3R-CuInO₂, Pb at the In position, 1 of 7 replaced by PBE → calculated largest energy gap near the Fermi level 1.122 eV, calculated occupied-unoccupied gap 0.000 eV
cubic AlP (110) surface, t_film = 15.5 Å by PBE → ionisation energy 5.7 eV
ordered Ta₀.₇₅Nb₀.₂₅C [Pm3̄m] by LDA → ΔE_mix vs. Fm3̄m TaC and Fm3̄m NbC -2.284 meV atom⁻¹
Nb2C [P-3m1], under -1% of biaxial strain in the (0001) plane by PBEsol → N(E) within ~0.4 eV of E_F 0.490 states/eV per atom
PdAu2 [I4/mmm], (001) surface, 18.1 Å film by PBEsol (remark: doubtful: the k-mesh, or the interpolation on it, may be too coarse) → N(E) within ~0.2 eV of E_F 0.409 states/eV per atom
ZrO2 [P42/nmc], (100) surface, 9.0 Å film by PBE → γ_surf 1.4 J/m^2 [experiment: ZrO2 (tetragonal, P42/nmc): mean surface energy = 0.9 J/m² (nanostructure, surface enthalpy, nanocrystalline samples, area from XRD crystallite size, oxide melt solution calorimetry)]
Si₅CGe₄ [I4̄m2] by PBE → N(E) within ~0.4 eV of E_F 0.097 states/eV per atom
Fe2CoCu [Pmmm], (110) surface, 6.0 Å film by EAM (force field) → γ_surf 1.5 J/m^2